Calculated properties

- SrPdO2 (P4/mmm): r2SCAN magnetic moment per atom 0.00 μB per atom
- Lu₄C₂PI (P6̄m2, hexagonal): r2SCAN+rVV10, with faces that a learned potential relaxed and DFT didn't formation energy of a 5 nm nanoparticle from MLIP-relaxed slabs (no DFT relaxation) -0.867 eV atom⁻¹